hydroxylated monoclinic ZrO2(-111), with 4.5 bridging OH per nm², reaction O-HfCl3* + H2O → O-HfCl2(OH)* + HCl (co-reactant's ligand exchange; following O-H* + HfCl4 → O-HfCl3* + HCl; the grafted Hf is bonded to two O and one OH of the surface), 1.33 nm² cell by r2SCAN+rVV10 => ZPE correction to the adsorption energy of the unreacted adsorbed state 0.10 eV, ZPE correction to the reaction energy, separated reactants → separated products -0.09 eV
Si(111) with hydrogen termination, reaction Si3H8(g) + H* → Si2H5* + SiH4(g) (exchange with a surface group; the molecule's Si atom gives one of its own H atoms to the leaving group, and takes the surface's) at a surface Si atom, slab area 1.15 nm² per cell by r2SCAN+rVV10 => ZPE correction to the pre-reaction adsorption energy 0.01 eV, ZPE correction to the reaction energy from separated reactants to separated products -0.01 eV